At the r²SCAN+rVV10+SOC level, Ta<sub>2</sub>NbSb in P4<sub>2</sub>/mmc shows a density of states N(E) averaged over approximately E<sub>F</sub> ± 0.4 eV of 0.503 states/eV per atom.